With r2SCAN, we obtain for HfMnMgSe₄ in Imma, no. 74 a modulus of the manganese nuclear quadrupole coupling e²Qq/h of 24.6 MHz, a position of the highest-frequency peak in the manganese NQR spectrum of 7.38 MHz, a principal EFG component Vzz at the Hf site of -8.73 ×10²¹ V/m², a quadrupole asymmetry parameter for hafnium of 0.39, a modulus of the hafnium nuclear quadrupole coupling e²Qq/h of 711 MHz and a position of the highest-frequency peak in the hafnium NQR spectrum of 150 MHz. Calculations on FeCrLaP₂ in I4̄m2, no. 119 with r2SCAN yield a modulus of the chromium nuclear quadrupole coupling e²Qq/h of 6.12 MHz, a position of the highest-frequency peak in the chromium NQR spectrum of 3.06 MHz, a principal EFG component Vzz at the Fe site of -0.91 ×10²¹ V/m², a quadrupole asymmetry parameter for iron of 0.00, a principal EFG component Vzz at the P site of -1.30 ×10²¹ V/m² and a quadrupole asymmetry parameter for phosphorus of 0.71. Calculations on VSbO₂Cl in P2₁/m, no. 11 with r2SCAN+U yield a modulus of the antimony nuclear quadrupole coupling e²Qq/h of 441 MHz, a position of the highest-frequency peak in the antimony NQR spectrum of 123 MHz, a principal EFG component Vzz at the Cl site of 9.20 ×10²¹ V/m², a quadrupole asymmetry parameter for chlorine of 0.03, a modulus of the chlorine nuclear quadrupole coupling e²Qq/h of 18.2 MHz and a position of the highest-frequency peak in the chlorine NQR spectrum of 9.09 MHz. Calculations on Zn₈NiCo₂ in Immm, no. 71 with r2SCAN yield a modulus of the nickel nuclear quadrupole coupling e²Qq/h of 8.43 MHz and a position of the highest-frequency peak in the nickel NQR spectrum of 4.23 MHz.